DFT results

interstitial H atom in the vicinity of the a-Y2O3/a-SiO2 interface, 5.0 Å into the amorphous Y2O3 from interface 1, bonded to 1 O at charge +2, bonded to 3 Y at charge -1 by HISS (remark: one site in one model; shallow levels aren't counted; includes a wider rearrangement of the stack; probably a metastable form; its depth differs with its charge) -> stable charge state at the VBM of amorphous Y2O3 2 e, stable charge state at the CBM of amorphous Y2O3 -1 e